DFT results

Q: What does r2SCAN+U give for GaMoO(PO4)2 [P4cc] (remark: the magnetic order is undecided)?
A: The largest atomic moment is 0.43 μB, the magnetisation is 0.00 T and the lead of parallel spins over the best other order is -1 meV per magnetic atom.

Q: What does r²SCAN give for GdAu2 [Fddd]?
A: The largest atomic moment is 7.12 μB, the magnetisation is 1.31 T, the size of the spin polarisation at Fermi level is 14 % and the lead of parallel spins over the best other order is 11 meV per magnetic atom.

Q: What does r²SCAN give for orthorhombic LiEuGaS3 [Cmcm] (remark: the magnetic order is undecided)?
A: The largest atomic moment is 6.85 μB, the magnetisation is 0.66 T, the size of the spin polarisation at Fermi level is 90 % and the lead of parallel spins over the best other order is 1 meV per magnetic atom.

Task: estimate the r²SCAN result for Li7NiN2 [R-3m].
Answer: largest atomic moment 0.66 μB, magnetisation 0.00 T, size of the spin polarisation at Fermi level 0.0 % and lead of parallel spins over the best other order -26 meV per magnetic atom

Q: What does r2SCAN+U give for orthorhombic RbKCoO3 [Ama2]?
A: The largest atomic moment is 2.85 μB, the magnetisation is 0.00 T and the lead of parallel spins over the best other order is -309 meV per magnetic atom.

Task: estimate the GGA-PBE result for A15 V3Ga.
Answer: largest atomic moment 0.17 μB, magnetisation 0.15 T, size of the spin polarisation at Fermi level 8 % and lead of parallel spins over the best other order 1 meV per magnetic atom

Task: estimate the GGA-PBE result for monoclinic Cu3Be2B2S7 [C2].
Answer: largest atomic moment 0.11 μB, magnetisation 0.04 T, size of the spin polarisation at Fermi level 17 % and lead of parallel spins over the best other order 1 meV per magnetic atom

Task: estimate the r²SCAN result for cubic VOs [Pm-3m].
Answer: largest atomic moment 0.82 μB, magnetisation 0.31 T, size of the spin polarisation at Fermi level 65 % and lead of parallel spins over the best other order 40 meV per magnetic atom

Q: What does r²SCAN give for cubic MnRhTe [F-43m]?
A: The largest atomic moment is 4.05 μB, the magnetisation is 0.83 T and the size of the spin polarisation at Fermi level is 66 %.

Task: estimate the r²SCAN result for hexagonal Hf6Ta2Ni2Al9 [P-6m2].
Answer: largest atomic moment 0.29 μB, magnetisation 0.08 T, size of the spin polarisation at Fermi level 13 % and lead of parallel spins over the best other order 0.0 meV per magnetic atom

Task: estimate the r²SCAN result for orthorhombic MgCoNi5Ge [Immm].
Answer: largest atomic moment 1.73 μB, magnetisation 0.38 T, size of the spin polarisation at Fermi level 65 % and lead of parallel spins over the best other order 102.1 meV per magnetic atom

Task: estimate the r²SCAN result for Ba2MgCoO6 [Fm-3m].
Answer: largest atomic moment 1.47 μB, magnetisation 0.28 T and lead of parallel spins over the best other order 68 meV per magnetic atom

Q: What does r2SCAN+U give for LiFe5O8 [F-43m]?
A: The largest atomic moment is 3.96 μB, the magnetisation is 1.18 T and the lead of parallel spins over the best other order is -126 meV per magnetic atom.
In the lab, LiFe5O8 (P4332) shows a saturation magnetisation of 0.39 T (saturation).

Q: What does r2SCAN+U give for trigonal KNi2AsO6 [P312]?
A: The largest atomic moment is 1.65 μB, the magnetisation is 0.00 T and the lead of parallel spins over the best other order is -5 meV per magnetic atom.

Q: What does r²SCAN give for Heusler Au2MnAl?
A: The largest atomic moment is 4.10 μB, the magnetisation is 0.75 T, the size of the spin polarisation at Fermi level is 31 % and the lead of parallel spins over the best other order is 5 meV per magnetic atom.
Experimentally, it has a saturation magnetisation of 0.406 T (0 K).

Q: What does r²SCAN give for monoclinic LiCu2F4 [C2/m] (remark: the magnetic order is undecided)?
A: The largest atomic moment is 0.42 μB, the magnetisation is 0.15 T, the size of the spin polarisation at Fermi level is 100 % and the lead of parallel spins over the best other order is 2 meV per magnetic atom.